Cd$_2$Pb$_3$SeTe$_4$ (11$\bar{2}$0) surface (R$\bar{3}$m), 6.6 Å slab by PBEsol -> mean distance to the nearest neighbour 2.855 Å, distance between the film's outermost nuclei 4.590 Å, shortest distance between two atoms 2.731 Å
CuSe2 (Pnnm), (100) surface, 10.1 Å film by PBE -> mean distance to the nearest neighbour 2.408 Å, distance between the film's outermost nuclei 9.438 Å, shortest distance between two atoms 2.365 Å
magnesium cadmium sulfide (MgCd$_2$S$_3$) (Imm2), (010) surface plane, 12.2 Å slab by r2SCAN -> mean distance to the nearest neighbour 2.460 Å, distance between the film's outermost nuclei 10.42 Å, shortest distance between two atoms 2.420 Å
LiRh intermetallic (P$\bar{6}$m2), (11$\bar{2}$0) surface plane, 7.9 Å slab by PBEsol -> mean distance to the nearest neighbour 2.559 Å, distance between the film's outermost nuclei 7.179 Å, shortest distance between two atoms 2.484 Å